First-principles data

Within HSE06+D3, a sheet of TiS3 in Cmcm (3 layers) is found to have a mean nearest-neighbour distance of 2.227 angstrom, an out-of-plane distance between the outermost atoms of 23.70 angstrom and an average interlayer spacing of 9.033 angstrom. A (001) film of NiSiW (about 10 Å thick (on the ordered crystal's own axes), with Ti for the outermost W) was studied in GGA-PBEsol, where its mean nearest-neighbour distance equals 2.356 angstrom, its out-of-plane distance between the outermost atoms equals 9.080 angstrom and its substituent–host NN distance in the slab equals 2.490 angstrom.